Crystal; Space group; System; Theory; Remark; Result
Pt2Si; I4/mmm; Bi substituting for Si, 1 in 8; revTPSS; -; density of states within about 0.4 eV of the Fermi level 0.249 states/eV per atom
Zr4Al2CS; P-3m1, trigonal; B replacing C, 1 out of 4; PBE; -; density of states within about 0.4 eV of the Fermi level 0.502 states/eV per atom
TiWN2; P-6m2, hexagonal; Mn replacing W, 1 out of 9; PBEsol; -; "density of states within about 0.4 eV of the Fermi level 0.321 states/eV per atom; spin polarisation near the Fermi level 19.58 %; net spin moment of the cell 2.078 μB; largest spin moment on one atom 2.342 μB"
TaSiAs; P4/nmm, tetragonal; Hf replacing Ta, 1 out of 8; PBEsol; -; density of states within about 0.4 eV of the Fermi level 0.245 states/eV per atom
CuSn5O6; P4mm, tetragonal; -; TPSS; -; density of states within about 0.4 eV of the Fermi level 0.138 states/eV per atom
NbMoSe4; P-6m2, hexagonal; -; optB88-vdW; doubtful; density of states within about 0.4 eV of the Fermi level 0.406 states/eV per atom
MoVS4; P-3m1; -; PBE; -; "density of states within about 0.4 eV of the Fermi level 0.270 states/eV per atom; spin polarisation near the Fermi level -19.03 %; largest spin moment on one atom 0.698 μB"
ordered Ta0.5Nb0.5C; P3, trigonal; neutral Ta-site vacancy (site 2 of 3), 36-atom supercell; r2SCAN; -; density of states within about 0.4 eV of the Fermi level 0.297 states/eV per atom
ordered PtGe0.375Si0.625; Pm, monoclinic; neutral Si-site vacancy (site 1 of 4), 32-atom supercell; r2SCAN; -; density of states within about 0.4 eV of the Fermi level 0.231 states/eV per atom
Ta4NbVN6; P-6, hexagonal; -; rev-vdW-DF2; -; density of states within about 0.4 eV of the Fermi level 0.207 states/eV per atom
orthorhombic Mo2C; -; B replacing C, 25% B-doped; WC; -; density of states within about 0.4 eV of the Fermi level 0.541 states/eV per atom
SiC; I4/mmm, tetragonal; N replacing C, +2% (001) epitaxial strain, dopant fraction 1/16; PBEsol; doubtful; density of states within about 0.4 eV of the Fermi level 0.082 states/eV per atom